HfTi4C5 [R-3m], W substituting for Hf, 1 in 4 by vdW-DF3-opt1 -> density of electronic states g(E) within roughly 0.4 eV on either side of the Fermi level 0.192 states/eV per atom
HfSe3Te3Zr2, As-on-Te substitution (AsTe) (site 3 of 3) in a sheet, on 1 of 9 sublattice sites by r2SCAN meta-GGA -> density of electronic states g(E) within roughly 0.4 eV on either side of the Fermi level 0.139 states/eV per atom
triclinic Al7GeTi4 [No. 2], closely spaced impurity pair by DFT-LDA -> density of electronic states g(E) within roughly 0.4 eV on either side of the Fermi level 0.528 states/eV per atom
trigonal AgAu2SrZn2 [No. 164] by r2SCAN meta-GGA (remark: doubtful) -> density of electronic states g(E) within roughly 0.4 eV on either side of the Fermi level 0.386 states/eV per atom
tetragonal AgF6PdRb2 [No. 139], neutral interstitial Ag (Ag_i), 30 atoms/cell by HSE06 hybrid DFT (remark: doubtful: the run may have ended in a false, metastable or unconverged electronic or spin state) -> density of electronic states g(E) within roughly 0.4 eV on either side of the Fermi level 0.120 states/eV per atom
Sr2NiPdIn2 [Pmn21] by DFT-LDA -> density of electronic states g(E) within roughly 0.4 eV on either side of the Fermi level 0.607 states/eV per atom
tetragonal MoTa2 [No. 123] by HSE06 hybrid DFT -> density of electronic states g(E) within roughly 0.4 eV on either side of the Fermi level 0.775 states/eV per atom
Ti2WAl [P4/mmm], neutral W-on-Ti antisite, 32-atom cell by r²SCAN+SOC -> density of electronic states g(E) within roughly 0.4 eV on either side of the Fermi level 0.599 states/eV per atom
tetragonal AgIn5La [No. 123], neutral In vacancy (VIn) (11-fold site), 28 atoms/cell by r2SCAN meta-GGA -> density of electronic states g(E) within roughly 0.4 eV on either side of the Fermi level 0.436 states/eV per atom
IrRhIn2 [P4/mmm], Ni substituting for Rh, 1 in 8 by DFT (PBEsol) -> density of electronic states g(E) within roughly 0.4 eV on either side of the Fermi level 0.453 states/eV per atom
hexagonal Se4Ti3 [No. 176], Ga-on-Ti substitution (GaTi), with 8.33% gallium by GFN1-xTB (tight binding) -> density of electronic states g(E) within roughly 0.4 eV on either side of the Fermi level 2.583 states/eV per atom
triclinic As4Au2F23O [No. 1] by rVV10 -> density of electronic states g(E) within roughly 0.4 eV on either side of the Fermi level 0.105 states/eV per atom
hexagonal As2CuNiSr2 [No. 187], neutral As vacancy (VAs) (next to 3 Ni), 24 atoms/cell by DFT (PBEsol) (remark: doubtful) -> density of electronic states g(E) within roughly 0.4 eV on either side of the Fermi level 0.446 states/eV per atom
Ti2Mn8AlGa [P-4m2] by revTPSS -> density of electronic states g(E) within roughly 0.4 eV on either side of the Fermi level 1.231 states/eV per atom
orthorhombic CoMo2Ta6W3 [No. 71] by HSE12 -> density of electronic states g(E) within roughly 0.4 eV on either side of the Fermi level 0.444 states/eV per atom, alloy formation enthalpy from the Immm parent compounds Ta6Mo5Co and Ta6W5Co 13.62 meV/atom
trigonal Al3Cu3Pt4 [No. 156] by DFT (PBEsol) -> density of electronic states g(E) within roughly 0.4 eV on either side of the Fermi level 0.356 states/eV per atom
cubic RhSnZr6 [No. 200] by r²SCAN+SOC -> density of electronic states g(E) within roughly 0.4 eV on either side of the Fermi level 1.086 states/eV per atom
MnRhSi [Pnma] by r2SCAN meta-GGA -> density of electronic states g(E) within roughly 0.4 eV on either side of the Fermi level 0.323 states/eV per atom, spin polarization near the Fermi level -19.04 %, maximum spin magnetic moment on a single atom 3.846 μ_B
tetragonal Ga4La2PtZn3 [No. 115], neutral Ga vacancy (VGa) (site 2 of 3), 40 atoms/cell by optPBE-vdW -> density of electronic states g(E) within roughly 0.4 eV on either side of the Fermi level 0.508 states/eV per atom
tetragonal MoTa6W [No. 139] by r²SCAN+SOC -> density of electronic states g(E) within roughly 0.4 eV on either side of the Fermi level 1.060 states/eV per atom
tetragonal MoNNb [No. 129], neutral Nb vacancy (VNb), 24 atoms/cell by mBEEF -> density of electronic states g(E) within roughly 0.4 eV on either side of the Fermi level 0.369 states/eV per atom
fluorite-type In2Pt, Re-on-In substitution (ReIn), on 1 of 16 sublattice sites by HSEsol -> density of electronic states g(E) within roughly 0.4 eV on either side of the Fermi level 0.402 states/eV per atom
Pt5NiGeSi2 [Cm] by HSE12s -> density of electronic states g(E) within roughly 0.4 eV on either side of the Fermi level 0.172 states/eV per atom
ZrSn2Te2Se4 [Cm] by vdW-DF2 -> density of electronic states g(E) within roughly 0.4 eV on either side of the Fermi level 0.343 states/eV per atom
VW [Pm-3m] by vdW-DF3-opt2 -> density of electronic states g(E) within roughly 0.4 eV on either side of the Fermi level 0.900 states/eV per atom
A15 GeNb3, Pb-on-Ge substitution (PbGe), on 1 of 8 sublattice sites by DFT (PBEsol) -> density of electronic states g(E) within roughly 0.4 eV on either side of the Fermi level 1.075 states/eV per atom
tetragonal AlFeSi [No. 107] by DFT (PBEsol) -> density of electronic states g(E) within roughly 0.4 eV on either side of the Fermi level 0.400 states/eV per atom, spin polarization near the Fermi level -14.17 %, maximum spin magnetic moment on a single atom 1.003 μ_B
NiAs-type AuSn by MS1 -> density of electronic states g(E) within roughly 0.4 eV on either side of the Fermi level 0.334 states/eV per atom
tetragonal NbTa8 [No. 139] by SCAN+rVV10 -> density of electronic states g(E) within roughly 0.4 eV on either side of the Fermi level 1.338 states/eV per atom
rhombohedral EuRbS2 [No. 166], Sb-on-S substitution (SbS), on 1 of 14 sublattice sites by DFT (PBEsol) -> density of electronic states g(E) within roughly 0.4 eV on either side of the Fermi level 1.885 states/eV per atom, spin polarization near the Fermi level 98.18 %, net spin magnetization integrated over the cell 47 μ_B, maximum spin magnetic moment on a single atom 6.578 μ_B
orthorhombic CdO8Sn7 [No. 25], neutral O vacancy (VO) (site 2 of 5), 32 atoms/cell by DFT-LDA (remark: doubtful: the average over energy may be far from the value at the Fermi level itself, and can even change the other way) -> density of electronic states g(E) within roughly 0.4 eV on either side of the Fermi level 0.096 states/eV per atom
trigonal Al3Ca3Sn2Zn [No. 157], Ge-on-Sn substitution (GeSn), on 1 of 12 sublattice sites by HSE06 hybrid DFT -> density of electronic states g(E) within roughly 0.4 eV on either side of the Fermi level 0.288 states/eV per atom